First-principles data

Within r2SCAN, double perovskite WCa₃O₆ (+1% biaxial strain in the (100) plane) is found to have an effective mass of electrons of 1.18 mₑ.
Within HISS+SOC, Cd₂Pb₃S₅ in I4/mmm (-0.75% biaxial strain in the (100) plane) is found to have an effective mass of electrons of 0.22 mₑ.
Within r2SCAN, Pb₅Zn₂S₅Se₂ in Cm is found to have an effective mass of electrons of 0.40 mₑ.
Within r2SCAN, Sc₃Ga₂InN₆ in Amm2 (+1% biaxial strain in the (001) plane) is found to have an effective mass of electrons of 0.12 mₑ.
GaK₃P₂ in C2/c was studied in PBEsol, where its effective mass of electrons equals 0.32 mₑ.
Within EV93, C₁₆H₈N₂ in P1̄ (at 3 GPa) is found to have an effective mass of electrons of 1.87 mₑ.
Within r2SCAN, ZnHgCd₃S₅ in R3m is found to have an effective mass of electrons of 0.13 mₑ.
AlLaSiO₅ in C2/c was studied in PBEsol (remark: doubtful), where its effective mass of electrons equals 0.62 mₑ.
In₂Sc₂YN₅ in R3m was studied in r2SCAN, where its effective mass of electrons equals 0.42 mₑ.
Within WC, tetragonal WO₃ in P4/ncc (+1.5% uniaxial strain along [001], other dimensions held) is found to have an effective mass of electrons of 0.24 mₑ. When unstrained WO3 (P21/c) is measured, the electron mass is 0.9 m_e (298 K, approximate value).
Within TM, C₃H₉ClSn in P2₁/m (at 1 GPa) is found to have an effective mass of electrons of 0.58 mₑ.
Within mTASK, Mg₃BeS₄ in I4̄2m (on the lattice of BeCd3S4) is found to have an effective mass of electrons of 0.44 mₑ.
C₁₀H₅Cl₂NO₂ in P1̄ (at 3 GPa) was studied in LDA (remark: doubtful), where its effective mass of electrons equals 5.12 mₑ.
BeCd3TeSe3 in R3m was studied in r2SCAN, where its effective mass of electrons equals 0.14 mₑ.
Within LDA, GaIn₃Se₃S in Cm (+2% biaxial strain in the (100) plane, other dimensions held) (remark: doubtful: the gap is so narrow that the bands may be inverted) is found to have an effective mass of electrons of 0.08 mₑ.
ZnHg₂Mg₂Te₅ in I4̄m2 was studied in PBEsol, where its effective mass of electrons equals 0.06 mₑ.